First-principles data

LAK with a full core hole on r²SCAN geometries gives an O atom (of a hydroxyl; neighbours Ga at 1.98 Å (which has 5 O), In at 2.20 Å (6 O), Zn at 2.30 Å (5 O); H at 0.969 Å; 0.97 Å from the defect) at interstitial H (charge +1; as a hydroxyl; nearest metals Zn at 2.5 Å, Ga at 2.5 Å, In at 2.6 Å, Zn at 2.6 Å and In at 2.9 Å) in InGaZnO4 in the amorphous state (broadening width 1 eV, energies corrected to reproduce the experimental peak in ZnO) (remark: such values missed their lab check; a learned potential made the glass; includes a lasting rearrangement of the glass) an onset of the O K-edge absorption (where the cross-section reaches 0.25 Mb) of 533.38 eV, a centroid of the O K-edge absorption (over 528 to 548 eV) of 539.36 eV, a peak energy of the O K-edge absorption (1st of 2 peaks) of 536.3 eV and a peak energy of the O K-edge absorption (2nd of 2 peaks) of 539.5 eV.